Computed values

compound; symmetry; case; functional; remark; result
scandium trialuminide; Pm-3m, #221; Cd diffusion by exchange with a vacancy, replacing aluminum, with an aluminum-site vacancy as its partner; RPBE on r2SCAN geometries; "not checked against measurements; activation energies built on it missed their lab check"; "migration barrier in all three dimensions 0.94 eV; E_saddle,max (solute hops) − E_min (solute–vacancy pair) 0.71 eV"
Nb4N3; I4/mmm, #139; Sn diffusion by exchange with a vacancy, replacing niobium, with a niobium-site vacancy as its partner; PBEsol on r2SCAN geometries; "not checked against measurements; activation energies built on it missed their lab check"; "Em in the (001) plane 3.74 eV; upper bound on the barrier to 3D long-range migration, Em 4.60 eV; E_saddle,max (solute hops) − E_min (solute–vacancy pair) 1.40 eV"
titanium mononitride; Fm-3m, #225; Sc diffusion by exchange with a vacancy, replacing titanium, with a titanium-site vacancy as its partner; optB86b-vdW on r2SCAN geometries; "not checked against measurements; activation energies built on it missed their lab check"; "migration barrier in all three dimensions 3.88 eV; E_saddle,max (solute hops) − E_min (solute–vacancy pair) 3.88 eV"
diffusion of the pair of substitutional Ag and a vacancy on Si sites along the (211) twin boundary in C11b MoSi2; -; -; r²SCAN; not checked against measurements; "migration energy barrier in the [1-20] direction 2.38 eV; migration energy barrier in the [21-5] direction 2.38 eV; excess migration barrier over bulk for the easiest direction 1.48 eV"